Calculated properties

With LAK on r²SCAN geometries, we obtain for a Ga atom (bonded to 4 O; 3.22 Å from the defect) at an O vacancy holding one H (charge +1; as H on metal; the missing O was bonded to 1 In and 2 Ga; nearest metals Ga at 1.6 Å, In at 2.3 Å, Ga at 2.7 Å, Ga at 2.9 Å and Ga at 3.2 Å) in amorphous In-Ga oxide (In:Ga = 1:5) (remark: such values missed their lab check; a learned potential made the glass; includes a lasting rearrangement of the glass; the sign means little, as η is near 1) a ⁷¹Ga NMR quadrupolar coupling parameter C_Q of -17.5 MHz.